Calculated properties

rev-vdW-DF2 gives Pb3GeO4 [Cm, no. 8] a volume of 19.3 Å³/atom.
PET-MAD-S 1.6 (machine-learned potential) predicts that ordered Hf0.25Ti0.75Se2 [P-4m2, no. 115] (at 1 GPa) has a volume of 22.1 Å³/atom.
vdW-DF-C09 gives GaBP2 [P3m1, no. 156] (+2% uniaxial deformation along [0001]) a volume of 16.2 Å³/atom.
DFT-PBE gives VWSb2 [P-3m1, no. 164] a magnetic moment of 0.22 μB/atom.